Simulation summary

## P63/mmc Ti(0001) on P63/mmc GaSe(0001)
r²SCAN+rVV10 results
remark: this method failed a lab check: work of separation
work of separation: 2.04 J/m²

## cubic ThIn3 (Pm-3m)
r2SCAN results
energy given off on taking up solid Al: 0.00 eV per Al atom
mass that the first step takes up as Al: 0.0 %

## In0.4375Ga0.5625As0.9375Sb0.0625/Al0.125Ga0.875As0.625Sb0.375 heterostructure, (001) orientation, at the in-plane lattice constant of InP
HSE06+SOC results
electron barrier from the first layer into the second: 0.465 eV
hole barrier from the first layer into the second: -0.195 eV
theoretical first layer's gap: 0.539 eV
theoretical second layer's gap: 0.809 eV

## R32 Ni3Se2(10-11) on Pnma MoO3(100)
r²SCAN+rVV10 results
remark: this method failed a lab check: work of separation
work of separation: 0.576 J/m²

## β-Al0.25Ga1.75O3/β-Al0.75Ga1.25O3 heterostructure, (−201) orientation, at the in-plane lattice constant of β-Al0.75Ga1.25O3
a dielectric-dependent hybrid+SOC results
electron barrier from the first layer into the second: 0.410 eV
theoretical first layer's gap: 5.42 eV
theoretical second layer's gap: 5.95 eV

## Cmcm YGe3(001)/F-43m BAs(111)A junction, coincidence cell 2
r²SCAN+rVV10 results
remark: this method failed a lab check: work of separation
work of separation: 2.20 J/m²

## Cu(111) contact to monolayer SnSe2
r²SCAN+rVV10 results
unrelaxed work of separation: 1.81 J/m²
spacing: 2.06 Å
work function of the contact: 4.96 eV
change of vacuum level on adding the sheet: 0.0514 eV

## Cmcm Pd3S(001) on top of P42/nmc ZrO2(100)
r²SCAN+rVV10 with HSE06 band edges results
remark: this method failed a lab check: a barrier's change between two metals on one substrate
electron barrier: 2.13 eV
hole barrier: 3.56 eV

## Pnma NdScO3(101) grown on Pnma CsPbBr3(010)
r²SCAN+rVV10 with HSE06 band edges results
remark: 4f levels left out
valence offset (film less substrate): -2.44 eV
conduction offset (film less substrate): 2.02 eV

## Pnma Sr2Ge(001) on P-3m1 HfS2(0001)
r²SCAN+rVV10 with HSE06 band edges results
valence offset (film less substrate): 1.46 eV
conduction offset (film less substrate): 0.394 eV

## tetragonal MnFe4CoRh2 (P4mm)
r2SCAN results
shear modulus: 95 GPa
Young's modulus: 244 GPa

## orthorhombic HoCoNi2B2 (Cmmm)
LDA results
shear modulus: 133 GPa
Young's modulus: 335 GPa

## I-42m Zr3GeO8(001) on C2/c BiVO4(010)
r²SCAN+rVV10 with HSE06 band edges results
valence offset (film less substrate): -0.911 eV
conduction offset (film less substrate): 1.67 eV

## calcium ferrite-type CaAl2O4 (Pnma)
HSE06 results
theoretical least direct gap: 6.75 eV

## tetragonal ZrAl2Si (I-4m2)
r2SCAN results
remark: the crystal is unstable
energy given off on taking up solid Al: 0.25 eV per Al atom

## P21/m MoTe2(001) on P21/c HfO2(11-1)
r²SCAN+rVV10 with HSE06 band edges results
remark: this method failed a lab check: a barrier's change between two metals on one substrate
electron barrier: 2.86 eV
hole barrier: 2.81 eV

## Fm-3m Au(111) on F-43m AlSb(111)B
r²SCAN+rVV10 with HSE06 band edges results
remark: this method failed a lab check: a barrier's change between two metals on one substrate
electron barrier: 1.16 eV
hole barrier: 0.390 eV
expt.: Au on AlSb: Schottky barrier for electrons 1.03 eV (300 K, n-type, chemically etched surface, I-V), Schottky barrier for holes 0.55 eV (300 K, p-type)

## (0 1 0) orthorhombic TiRu6Si5 surface (Cmmm)
r2SCAN results
surface energy: 1.6 J/m2

## Fm-3m LiCl(100) grown on F-43m ZnS(100)
r²SCAN+rVV10 with HSE06 band edges results
valence offset (film less substrate): -2.72 eV
conduction offset (film less substrate): 1.77 eV

## P63/mmc Cd(10-10)/Pm-3m KTaO3(110) junction
r²SCAN+rVV10 results
remark: this method failed a lab check: work of separation
work of separation: 0.629 J/m²

## rhombohedral WTe3O12 (R-3c)
r²SCAN+rVV10 results
density: 6.81 g/cm³
energy above competing phases: 9 meV/atom
cohesive energy: 4.47 eV/atom

## (1 0 1) tetragonal Sr3Sc2O6 surface (I4/mmm)
r2SCAN results
surface energy: 0.8 J/m2

## rutile GeO2
HSE06 with spin-orbit coupling where it matters results
electron effective mass: 0.28 m_e

## P-3m1 MgI2(0001)/P63/mmc InSe(0001) junction
r²SCAN+rVV10 results
work of separation: 0.228 J/m²
shortest distance across: 4.03 Å
interface dipole: -0.163 eV

## Pm-3m HfRu(100) on Fm-3m MgO(100)
r²SCAN+rVV10 results
remark: this method failed a lab check: work of separation
work of separation: 1.38 J/m²

## P63/mmc Ru(0001)/P42/mnm GeO2(100) junction
r²SCAN+rVV10 results
remark: this method failed a lab check: work of separation
work of separation: 1.54 J/m²

## Fm-3m Pt(111)/P63/mmc MoTe2(0001) junction, coincidence cell 2
r²SCAN+rVV10 results
shortest distance across: 2.57 Å
interface dipole: 1.41 eV

## I41/a BaWO4(001) on Fm-3m NaCl(100)
r²SCAN+rVV10 with HSE06 band edges results
valence offset (film less substrate): -0.232 eV
conduction offset (film less substrate): -0.701 eV

## cubic MnFeCoRh (F-43m)
r2SCAN results
magnetic moment: 2.3 μB/atom

## BiOBr/WSi2N4 vdW heterojunction
r²SCAN+rVV10 with HSE06 band edges results
remark: this method failed a lab check: barrier for holes
hole barrier from the lower sheet into the upper: 2.28 eV

## two-layer Mg3Si2O5(OH)4
r²SCAN+rVV10 results
remark: this method failed a lab check: normal stiffness
normal stiffness: 75.4 GPa/nm

## (1 3 0) orthorhombic ZrNi2Be3 surface (Cmmm), no spin
r2SCAN results
surface energy: 2.6 J/m2